Computed values

## Mo4Ga3Se10S in P321
MPB, on r2SCAN+rVV10 with the gap of HSE06 results
smallest centre-to-centre separation of a waveguide pair at λ = 1550 nm: 997 nm

## ordered ZnAs0.5P0.5 in P2_12_12_1
MPB, on r2SCAN+rVV10 with the gap of HSE06 results
smallest centre-to-centre separation of a waveguide pair at λ = 1550 nm: 865 nm

## LiZrRhSn in F-43m
MPB, on r2SCAN+rVV10 with the gap of HSE06 results
smallest centre-to-centre separation of a waveguide pair at λ = 1550 nm: 798 nm

## AgAsSe2 in R-3
MPB, on r2SCAN+rVV10 with the gap of HSE06 results
smallest centre-to-centre separation of a waveguide pair at λ = 1550 nm: 1044 nm